{"formula": "2H-aluminium nitride", "case": "(Li_{Al}–Sc_{Al}) defect complex, defect charge 0, total spin 1, approximate point group Cs", "xc": "r2SCAN on HSE06 geometries", "total spin population on the Al atoms [electrons]": 0.00, "total spin population on the Li atoms [electrons]": 0.06, "total spin population on the N atoms [electrons]": 1.93, "total spin population on the Sc atoms [electrons]": 0.01}